Calculated properties

palladium–silver neutral-atom pair in isolation, lowest electronic state found, relative to the separate atoms / scalar-relativistic MP2 (remark: not checked against measurements; less sure, as one determinant describes the pair poorly) / interatomic potential energy U(r) at r = 1.4 Å: 40.51 eV / interatomic potential energy U(r) at r = 2.2 Å: 0.006 eV / interatomic potential energy U(r) at r = 2.4 Å: -0.491 eV
gaseous GeMe2(tBu)⁺, singlet, cation of: (tert-butyl)dimethylgermanium / ωB97X-D3(BJ) / zero-point energy: 5.304 eV
gas-phase reaction AsH(OH)⁻ → As(OH) + H⁻ / ωB97M-V//ωB97X-D3(BJ) (remark: not checked against measurements) / D(0 K): 2.98 eV
clean (110) surface of tungsten, (cyclopentadienyl)tris(dimethylamido)hafnium adsorbed on a full inhibitor layer of C6H6 (bound by C6H6 → C6H5* + ½ H2; 2.7 per nm²), less one molecule per cell,, 1.48 nm² cell / transition-state theory on r²SCAN+rVV10 (remark: not checked against measurements; with estimated vibrations) / Arrhenius activation energy of molecular desorption at 250 °C: 2.28 eV / log₁₀ of the Arrhenius prefactor for desorption of the intact molecule, in s⁻¹, at 250 °C: 24.0 / log10 of the rate coefficient for molecular desorption in s⁻¹ at 150 °C: -3.2 / log10 of the rate coefficient for molecular desorption in s⁻¹ at 250 °C: 2.0 / log10 of the rate coefficient for molecular desorption in s⁻¹ at 350 °C: 5.5
aqueous conversion of [FeF2(OH)(H2O)]⁻ (distorted tetrahedral, quintet) to [FeF2(OH)]⁻ (trigonal planar, quintet), balanced by liquid water / ωB97M-V/SMD//B3LYP-D4 with no outer waters (remark: not checked against measurements) / standard ΔG at 25 °C: -8.3 kJ mol⁻¹
AlN(0001), with NH2 on three in four of the top Al atoms and NH3 on the rest, band of the wag of NH2 bonded to Al (mixed with the torsion of NH2 bonded to Al; motion of the slab's own bonds; the 3rd highest in wavenumber of 3 such; 6 modes per cell), 1.0 nm² cell / PBEsol (remark: not checked against measurements; the slab has an unscreened polarization field; rough, from few k-points) / total in-plane IR intensity per cell (both components added): 350 km/mol
Rh in place of one Ni atom 3.8 Å below the Si-terminated NiSi2(111) surface / rev-vdW-DF2 / z(Rh) − z(top atoms of clean surface): -3.79 Å / displacement Δr of Rh from its nominal lattice site: 0.02 Å / Rh–Si NN distance: 2.41 Å / Bader charge on Rh: -1.53 e / Δr_max (host atoms): 0.11 Å
alpha-quartz silica, Ag in an interstitial position, charge +2, spin 1/2, about C2 symmetry, nucleus: Ag with 6 O at 2.06 to 2.50 Å, part of the defect and with the most spin / r²SCAN on HSE06 geometries / Voronoi spin population of the atom: 0.473 electrons
the aqueous cleavage of the Ti-O bond of Ti(OH)3-OTi(OH)3 (a cluster model of TiO2) by HBr, 3 further explicit waters, etchant at 1 mol/L, its parts already together, a path on which the metal first binds the new group / r²SCAN-D4/SMD//B3LYP-D4 (remark: this method missed its lab check; the change with temperature is unreliable; the metal has fewer neighbors than in many solids, so may react far more easily than its film; the metal may hold too few waters; ωB97M-V's barriers on metals are below measured ones; forms with a further bridge, which can be much lower, were left out) / log10 of the per-bond transition state theory rate in s⁻¹ at 80 °C with 1 M preformed etchant complex: 4.2
the gas-phase dissociative ionization e⁻ + EtCOMe → CH3CH2C(O)CH2 + H⁺ + 2 e⁻, parent molecule: 2-butanone / ωB97M-V//ωB97X-D3(BJ) / thermodynamic threshold (T = 0 K): 17.53 eV
β-gallium oxide, Cu substituting for Ga, charge 0, spin 1, on the Ga site with 6 O at a mean 2.00 Å, about Cs symmetry, nucleus: Cu with 6 O at 1.94 to 2.05 Å, part of the defect and with the most spin / PBEsol on HSE06 geometries (remark: transition-metal guests' couplings missed their lab check; much of the isotropic part may be the PAW potential's error; the orbital term is left out, and may be large) / isotropic ⁶³Cu HFCC: -182 MHz
initially bare Si(100), with buckled dimers (p(2×2)), then modified (added Cl: 3.4 per nm²), recoil ejection of SiCl from the surface, kick along the outward normal to the group SiCl as a whole, which has 3 Si-Si bonds to the surface and whose Si lies 1.94 Å below the highest atom, 1.18 nm² cell at 0 K, one trajectory after a recoil of 9.252 eV / r²SCAN molecular dynamics / SiCl displacement along the outward normal at t = 9.83 fs: 0.51 Å / SiCl displacement along the outward normal at t = 20.48 fs: 1.01 Å / SiCl displacement along the outward normal at t = 34.36 fs: 1.55 Å / SiCl displacement along the outward normal at t = 51.15 fs: 2.07 Å / SiCl displacement along the outward normal at t = 69.59 fs: 2.56 Å / SiCl displacement along the outward normal at t = 93.03 fs: 3.05 Å